Calculations on Au self-diffusion in the Σ5 (210)[001] symmetric tilt GB of fcc Au with DFT-r2SCAN (remark: this method missed its lab check) yield an Au vacancy formation energy of 0.23 eV and a formation energy of the Au self-interstitial atom (SIA) of 0.47 eV.